Calculated properties

r²SCAN predicts that WNi₈Ir₂ intermetallic [P-1, no. 2] has a local magnetic moment on W of -0.05 Bohr magnetons and a local magnetic moment on Ir of 0.23 Bohr magnetons. r²SCAN predicts that Fe₂Pd₆Pt intermetallic [P2₁/c, no. 14] has a local magnetic moment on Fe of 3.48 Bohr magnetons and a local magnetic moment on Pt of 0.32 Bohr magnetons. r²SCAN gives MnFe₅ intermetallic [Cmmm, no. 65] a local magnetic moment on Mn of 3.41 Bohr magnetons. r²SCAN gives the barium palladium chromium oxide Ba₂PdCrO₆ [P-3m1, no. 164] a local magnetic moment on Cr of 1.61 Bohr magnetons.